Simulation summary

* MgGe2O5 (Cmcm), at 5 GPa: BLYP (remark: doubtful) mh* (harmonic average over directions) 2.207 m0